[rev-vdW-DF2] reaction Mo(CH2CHCH2)Cp(CO)2* + O* → MoCp(CO)2* + CH2CH(CH2)O* on Mo(110) precovered with 4.6 O per nm², surface cell area 1.75 nm² (remark: this method missed its lab check on clean surfaces' barriers; only an estimate, as no saddle converged; the clean surface's cell may differ in width; the clean surface's value is doubtful): change in apparent activation energy relative to the clean surface, both measured from the gas phase = 1.05 eV
[DFT-r2SCAN] Zn2SnO4 (P4122) doped to 3.1×10²¹ cm⁻³ with Mo on the Zn sublattice (12.5% of sites), neutral impurity under periodic boundary conditions, site surrounded by 6 O, cell held at the undoped r2SCAN lattice, without spin-orbit coupling (remark: not checked against measurements): CBM energy of the doped crystal relative to the pristine CBM, after alignment at the host cores = -0.033 eV, unfolded spectral weight of the conduction band minimum = 94 %, fraction of the conduction band edge state on molybdenum = 4.0 %, CBM exchange splitting ΔE_ex (minority − majority) = 0.041 eV
[a mean-field microkinetic model on r²SCAN+rVV10//rev-vdW-DF2 (worse than guessing on published processes)] thermal atomic layer deposition of Pt on Pt(111) using Pt(CH3)2(cod) followed by NH3 and then H2, doses: 10 Pa for 2 s then 100 Pa for 10 s then 100 Pa for 10 s, with 5 s purges, cod: 1,5-cyclooctadiene (remark: this model missed its lab check; the precursor already loosens a ligand as it lands; the model has no sink for the precursor's carbon, so any that stays limits growth; no growth of Pt, with solid C favoured; that may be false, as this functional puts deposition too far uphill): net Pt loading per cycle at T = 200 °C = 0.00 atoms/nm²
[DFT-r2SCAN] Cl-doped CdTe (F-43m, 9.0×10²⁰ cm⁻³, 6.25% of Te sites substituted), periodic neutral dopants, pristine r2SCAN+rVV10 cell (remark: the same calculation in HSE06 missed its lab check): relative change in optical effective mass due to spin-orbit coupling for the undoped host with rigid bands at the same electron density = 1 %
[r²SCAN+rVV10] amorphous SiOCN with 11% H (modelled as Si40O40N18C10H14), reaction Si-C + HCl → Si-Cl + H-C of one molecule with one Si-C bond, at one 2.03 Å bond picked for a low transition state, with the attacked Si bonded to 1 O, 1 N and 2 C, and the leaving C to 4 Si at angles of 99°, 115° and 116° to the bond (remark: barely checked against measurements; the glass is a bond-switching model; probably about 0.2 eV too low, to judge by coupled cluster on molecules; the highest of 2 saddles): barrier height ΔE‡ relative to the infinitely separated molecule and glass = 0.86 eV, reaction barrier measured from the molecule's most stable state beside the bond = 1.41 eV
[LAK on r²SCAN geometries] amorphous In-Ga-Zn oxide (In:Ga:Zn = 4:1:1), O atom (bonded to 4 In; to 3 In without the defect; 3.03 Å from the defect) at interstitial H (charge -1; as H on metal; nearest metals In at 1.8 Å, In at 3.1 Å, In at 3.4 Å, In at 3.5 Å and In at 3.5 Å) (remark: such values missed their lab check; a learned potential made the glass; usually not the lowest form at this charge): oxygen-17 quadrupolar coupling C_Q = 2.89 MHz
[DD-RSH-CAM] zinc-blende ZnS in F-43m, Bi on Zn's site: minimum Bi–S interatomic distance in charge state +1 = 2.58 Å, magnitude of the Bi displacement from its lattice site for defect charge +1 = 0.15 Å, minimum Bi–S interatomic distance in charge state 0 = 2.62 Å, magnitude of the Bi displacement from its lattice site for defect charge 0 = 0.76 Å, minimum Bi–S interatomic distance in charge state -1 = 2.65 Å, magnitude of the Bi displacement from its lattice site for defect charge -1 = 0.94 Å
[PBE0-D3(BJ) on r²SCAN+rVV10 geometries] H-free a-SiO_xC_y with 9 at.% C (cell composition Si42C10O64), reaction Si-C + H2S → Si-SH + H-C of one molecule with one Si-C bond, for one 2.05 Å bond picked to give a low-energy transition state, where C bonded to 4 Si (at 100°, 101° and 113° to the bond) is displaced from Si bonded to 2 O and 2 C (remark: barely checked against measurements; the glass is a bond-switching model; probably about 0.2 eV too low, to judge by coupled cluster on molecules): barrier height ΔE‡ relative to the infinitely separated molecule and glass = 1.49 eV, reaction barrier measured from the molecule's most stable state beside the bond = 1.98 eV
[transition-state theory on RPBE//r²SCAN+rVV10] bare (101) surface of anatase TiO2, etch step F2(g) → F (on 1 O) + F (on 1 Ti) (F2 breaking its F-F bond), 1.16 nm² surface cell (remark: not checked against measurements): log10 of the forward rate per vacant site (s⁻¹) from the gas at a reactant partial pressure of 1 Torr and 25 °C = -0.9, log10 of the forward rate per vacant site (s⁻¹) from the gas at a reactant partial pressure of 1 Torr and 250 °C = 0.7, log10 of the forward rate per vacant site (s⁻¹) from the gas at a reactant partial pressure of 1 Torr and 600 °C = 1.8
[ωB97M-V/C-PCM//B3LYP-D4] aqueous cleavage of the B-N bond of B(NH2)2-NHB(NH2)2 (a cluster model of boron nitride) by water, assisted by H3PO4, plus 3 explicit H2O, etchant conc. 1 M, proceeding associatively (remark: this method missed its lab check): Gibbs energy change ΔG for forming the prereaction complex from the separated reactants at 25 °C = 23.4 kJ mol⁻¹, Gibbs free energy of the first transition state (B-O bond formation and H transfer) relative to the separated reactants at 25 °C = 46.7 kJ mol⁻¹, ΔG of the first intermediate (adduct) vs. separated reactants at 25 °C = 4.6 kJ mol⁻¹, relative free energy of the second transition structure (H transfer) at 25 °C, with the sum of the isolated reactants set to zero = 6.3 kJ mol⁻¹, ΔG of the second intermediate vs. separated reactants (adduct, 25 °C) = -35.3 kJ mol⁻¹, Gibbs energy ΔG of transition state 3 (hydrogen transfer step) with respect to infinitely separated reactants at 25 °C = -20.5 kJ mol⁻¹
[DD-PBE0 on HSE06 geometries] corundum (Al2O3), Cl–Ge complex (Cl_{O}–Ge_{Al}), charge -1, spin 1/2, about C1 symmetry, nucleus: Ge with 3 O at 2.01 to 2.10 Å and 1 Cl at 2.65 Å, part of the defect and with the most spin: ⁷³Ge quadrupolar coupling constant = 159 MHz, Voronoi atomic spin population ρ = 0.546 electrons
[LAK on r²SCAN geometries] amorphous In-Zn oxide (In:Zn = 1:2), In atom (bonded to 5 O and 1 H; to 5 O without the defect; 1.82 Å from the defect) at interstitial H (charge -1; as H on metal; nearest metals Zn at 1.6 Å, In at 1.8 Å, Zn at 2.4 Å, Zn at 2.9 Å and Zn at 3.1 Å) (remark: such values missed their lab check, which had only other elements; a learned potential made the glass; usually not the lowest form at this charge): ¹¹⁵In NQCC (C_Q) = -280 MHz
[BEEF-vdW on rev-vdW-DF2 geometries] bare Au(111) substrate, ordered monolayer of the thiol C11H22S (R-SH → RS* + ½ H2, R = undec-10-enyl), Γ = 3.92 molecules nm⁻², 2/cell (remark: not checked against measurements; without the herringbone reconstruction): φ (uncoated substrate) = 5.39 eV
[optB88-vdW//rev-vdW-DF2] the reaction Rh(acac)(cod)(g) + 67/4 O2(g) → Rh(s) + 13 CO2(g) + 19/2 H2O(g), acac: acetylacetonate, cod: 1,5-cyclooctadiene (remark: this method missed its lab check, putting depositions too far uphill): electronic energy of reaction = -68.89 eV, ΔG at 200 °C with each gas at 1 bar = -71.72 eV, ΔG at 300 °C with each gas at 1 bar = -72.37 eV, ΔG at 400 °C with each gas at 1 bar = -73.03 eV
[r²SCAN+rVV10 + harmonic transition-state theory on rescaled rev-vdW-DF2 geometries and vibrations] inward N diffusion at the FM Ni(111) surface, 2 N adatoms per cell (4.2 per nm²), the least tightly bound one going from its lowest-energy adsorbed state to its lowest-energy absorbed state up to 2.15 Å deep, the rest staying on the surface (remark: not checked against measurements; the saddle leads to a state with another adatom moved): decimal logarithm of the rate constant k in reciprocal seconds at 200 °C = 1.5, decimal logarithm of the rate constant k in reciprocal seconds at 300 °C = 3.6, decimal logarithm of the rate constant k in reciprocal seconds at 400 °C = 5.0
[optB88-vdW on rev-vdW-DF2 geometries] bare Ir(111), ordered monolayer of the amine C18H39N (R-NH2 → RNH2*, R = octadecyl), 5.24 molecules per nm², 1 per cell (remark: not checked against measurements; a thicker slab probably binds a little more strongly): monolayer formation energy per molecule from the uncoated substrate and the vapor (negative values favorable) = -2.92 eV
[DD-PBE0 on HSE06 geometries] 2H-AlN, vanadium dopant on an Al site, charge state 0, S = 1, approximately C_3v symmetry: summed spin population Σρ(Al) = 0.06 electrons, summed spin population Σρ(N) = 0.09 electrons, summed spin population Σρ(V) = 1.85 electrons
[DFT-r2SCAN] Pmc2₁ MgZnO2 with an Nb-for-Zn substitution level of 3.12% (6.6×10²⁰ cm⁻³), ordered alloy, periodic array of neutral dopants, at the undoped r2SCAN lattice, site symmetry m (remark: not checked against measurements): average Nb nearest-neighbor distance = 2.066 Å, shortest nearest-neighbour bond length at the niobium atom = 2.024 Å, max. Nb NN distance = 2.180 Å, deviation of the niobium position from the ideal site = 0.35 Å, total moment μ_tot per dopant = 2.01 μB, average nearest-neighbor distance of the replaced atom in the undoped crystal = 1.982 Å
[rev-vdW-DF2] alpha-cristobalite SiO2 (101) surface carrying 4.9 × 10¹⁴ single silanols/cm², band of the C-C stretch of CH3 bonded to C (mixed with the symmetric N-C stretch of CH2 bonded to C and N; rock of CH3 bonded to C; the 2nd highest in wavenumber of 3 such; one mode per cell) at the reacting site after the step O-H* + SiMe3(NEt2) → O-SiMe2(NEt2)* + CH4, cell area 1.6 nm² (remark: such values missed their lab check in r2SCAN+rVV10; the product may have lower forms): band position (harmonic approximation) = 997 cm⁻¹
[DFT-r2SCAN] Si-doped BAs (F-43m, 5.7×10²⁰ cm⁻³, 1.56% of As sites substituted), periodic dopants in the neutral charge state, lattice vectors of the r2SCAN-relaxed undoped host, spin-orbit effects omitted (remark: the same calculation in HSE06 missed its lab check): hole optical effective mass = 0.334 m_0, Drude plasma frequency = 1.54 eV
[r²SCAN+rVV10 on rescaled rev-vdW-DF2 geometries] Ir in place of one Si atom 4.5 Å below the Mo/Si-terminated tetragonal MoSi2(110) surface (remark: the same calculation in rev-vdW-DF2 missed its lab check on pure metals): substitution energy of Ir for Si relative to bulk Ir and bulk Si = 3.12 eV
[scalar-relativistic MP2] pair of neutral Os and Ir atoms in vacuum, lowest state identified, spin-unrestricted SCF (remark: less sure, as one determinant describes the pair poorly; unlike r2SCAN's): 2M_S at R = 2 Å = 1
[harmonic transition-state theory on r²SCAN+rVV10//rev-vdW-DF2] SiHBr2(a) → SiHBr(a) + Br(a) on the W(110) facet (remark: the same calculation in rev-vdW-DF2 missed its lab check on barriers): lg(k_fwd/s⁻¹) at 200 °C = 12.2, lg(k_fwd/s⁻¹) at 300 °C = 12.3, lg(k_fwd/s⁻¹) at 400 °C = 12.3, lg(k_rev/s⁻¹) at 300 °C, site-normalised, unit coverages = 0.6
[DFT-r2SCAN] a-GaZnO (Ga:Zn = 1:2), O atom (bonded to 4 Zn; 2.79 Å from the defect) at interstitial H (charge -1; as H on metal; nearest metals Zn at 1.7 Å, Ga at 1.7 Å, Zn at 2.7 Å, Zn at 3.0 Å and Zn at 3.1 Å) (remark: not checked against measurements; a learned potential made the glass; usually not the lowest form at this charge; without the cell's charged background, about 0.2 eV higher per unit of positive charge; with the core hole its sign may differ): initial-state contribution to the O 1s binding energy shift from the average over O atoms in the defect-free film = -0.06 eV, initial-state O 1s core-level shift (CLS) from the same atom's binding energy in the pristine structure = -0.05 eV
[HSE06 on r²SCAN geometries] amorphous In-Ga-Zn oxide (In:Ga:Zn = 5:1:3), Zn atom (bonded to 4 O; 2.56 Å from the defect) at interstitial H (charge -1; as a hydroxyl; nearest metals Zn at 2.6 Å, Zn at 2.6 Å, In at 2.6 Å, In at 2.6 Å and Ga at 2.7 Å) (remark: such values missed their lab check; a learned potential made the glass; metals trap two of the electrons, and in HSE06 such forms are almost never as stable as charge +1; includes a lasting rearrangement of the glass): QCC C_Q for Zn-67 = -19.9 MHz
[PBEsol ΔSCF on r²SCAN+rVV10 geometries] hydroxylated (-111) surface of monoclinic ZrO2 with 4.5 bridging OH groups per nm², surface O atom (bonded to H and Zr, and to Zr of the adsorbate; 0.2 Å above the adsorbate-free surface's top heavy atom) beside intact adsorbed Zr(NMe2)4, 0.75 nm⁻² coverage (remark: its lab check passed, but had no case like this; a bond of the surface opens): O 1s BE (vs. E_vac of the adsorbate-free surface, one-point calibration to experiment) = 536.30 eV, E_B(O 1s) − E_B(substrate O 1s) = 1.47 eV
[DFT-r2SCAN] a-GaZnO (Ga:Zn = 1:1), Ga atom (bonded to 4 O; 2.38 Å from the defect) at interstitial H (charge +1; as a hydroxyl; nearest metals Ga at 2.4 Å, Zn at 2.6 Å, Zn at 2.6 Å, Ga at 2.6 Å and Zn at 2.7 Å) (remark: not checked against measurements; a learned potential made the glass; without the cell's charged background, about 0.2 eV higher per unit of positive charge; with the core hole its sign may differ): initial-state contribution to the Ga 1s binding energy shift from the average over Ga atoms in the defect-free film = 0.87 eV, initial-state Ga 1s core-level shift (CLS) from the same atom's binding energy in the pristine structure = 0.55 eV
[rev-vdW-DF2 on r²SCAN+rVV10 geometries] Ta3N5 (amorphous), one He atom, at one cell's bottleneck, in a ring of 5 Ta and 5 N atoms, centred 1.91 Å from the nearest atom of the undisturbed glass, closest contact He to Ta 2.10 Å (remark: not checked against measurements; a learned potential made the glass; bonds of the glass change): percolation barrier for permeation through the glass, measured from the free gas = 1.65 eV, diffusion energy barrier ΔE_diff (top of the easiest pathway through the glass, with the lowest-energy site as zero) = 1.65 eV
[DFT-r2SCAN] a-InGaO (In:Ga = 2:1), O atom (bonded to 2 In and 1 Ga; 3.61 Å from the defect) at interstitial H (charge -1; as H on metal; nearest metals In at 1.9 Å, In at 2.0 Å, In at 2.3 Å, Ga at 3.2 Å and In at 3.3 Å) (remark: not checked against measurements; a learned potential made the glass; usually not the lowest form at this charge; without the cell's charged background, about 0.2 eV higher per unit of positive charge; with the core hole its sign may differ): initial-state contribution to the O 1s binding energy shift from the average over O atoms in the defect-free film = -0.31 eV, initial-state O 1s core-level shift (CLS) from the same atom's binding energy in the pristine structure = -0.11 eV
[LAK with a full core hole on r²SCAN geometries] a-InGaO (In:Ga = 1:1), O atom (neighbours Ga at 1.83 Å (which has 4 O), Ga at 1.90 Å (4 O), In at 2.13 Å (6 O)), quenched sample no. 6, free of defects, convolved with a 1 eV broadening function, energies calibrated on the observed peak of ZnO (remark: not checked against measurements; a learned potential made the glass): O K-edge XAS peak cross-section (1st of 3 peaks) = 1.05 Mb, cross section at the 2nd of 3 maxima in the O K-edge NEXAFS = 0.96 Mb, O K-edge absorption cross section at the 3rd of 3 peaks = 0.46 Mb
[HSE06 on r²SCAN geometries] amorphous In-Ga-Zn-O (In:Ga:Zn = 2:1:1), O atom (bonded to 2 In, 1 Ga and 1 Zn; to 3 In and 1 Ga without the defect; 1.87 Å from the defect) at an O vacancy (charge 0; the missing O was bonded to 2 In, 1 Ga and 1 Zn; nearest metals Ga at 2.2 Å, Zn at 2.2 Å, In at 2.3 Å, In at 2.6 Å and In at 3.0 Å) (remark: such values missed their lab check; a learned potential made the glass; includes a lasting rearrangement of the glass): oxygen-17 quadrupolar coupling C_Q = 3.00 MHz
[PW6B95-D3(BJ)//ωB97X-D3(BJ)] gas-phase reaction W(OH)3Cl2 + H2O → W(OH)4Cl + HCl (remark: the same calculation in ωB97M-V missed its lab check on transition metals' reaction enthalpies; strong spin-orbit coupling is left out): ΔH_rxn at 298 K = 16.3 kJ mol⁻¹